Simulation summary

cubic Al4CuO8Zn [#216] / r2SCAN+D3(BJ) (remark: doubtful: it includes the strain energy of another functional's geometry) / energy relative to the composition-weighted average of ZnAl2O4 and CuAl2O4 in their Fd-3m forms 2.716 meV per atom